Computed values

ZrTiGe2Si2 (F222), (110) surface, 4.4 Å film | PBEsol | work function Φ: 3.8 eV
orthorhombic NiSi (Pnma, orthorhombic), (100) facet, 5.1 Å film | PBE | work function Φ: 4.7 eV [lab value: NiSi (Pnma): work function 4.82 eV]
CaZrSi2 (Amm2, orthorhombic), (010) facet, 8.2 Å film | r2SCAN | work function Φ: 3.7 eV
ordered Sn0.5Si0.5O2, film with its surfaces parallel to the (010) planes, about 10 Å thick ({110} on the underlying tetragonal axes), with S for the outermost O | WC | work function Φ: 5.5 eV
ordered Hf1.5Ti0.5CN (P4mm, tetragonal), (110) facet, 6.8 Å film | vdW-DF-C09 | work function Φ: 3.1 eV
Mn3Ir (P63/mmc, hexagonal), (10-10) facet, 4.5 Å film | r²SCAN+rVV10 (remark: doubtful) | work function Φ: 5.1 eV
Ca2GaSb (Amm2, orthorhombic), (010) facet, 9.2 Å film | PBEsol | work function Φ: 3.5 eV
CuAl3 (Pm-3m, cubic), (111) facet, 4.5 Å film | PBEsol | work function Φ: 4.3 eV
delta′-NbN (P63/mmc), (10-10) surface, 10.3 Å film | PBE | work function Φ: 3.7 eV [lab value: NbN (phase not stated): work function 3.92 eV]
GeS, Sb substituting for S in a sheet, 6.25% Sb | LDA | work function Φ: 5.0 eV
hcp Pd (P63/mmc, hexagonal), (10-10) facet, 14.4 Å film | PBE | work function Φ: 5.2 eV [lab value: Pd (Fm-3m): work function 4.98 eV]
HfZr3O8 (Immm), (001) surface, 3.5 Å film | AM05 | work function Φ: 5.5 eV
Mo (Im-3m), (001) surface, 11.0 Å film | r2SCAN | work function Φ: 3.8 eV [lab value: work function 4.5 eV (single crystal, (001) face, thermionic emission)]
orthorhombic PtSi (Pnma), (100) surface, 11.2 Å film | PBEsol | work function Φ: 5.0 eV [lab value: PtSi (Pnma): work function 5.4 eV (300 K)]
TaMoN (P4/nmm), (100) surface, 4.6 Å film | LDA | work function Φ: 4.0 eV
K2NiF4-type Sr2VO4, (001) facet, 18.8 Å film | r2SCAN | work function Φ: 2.0 eV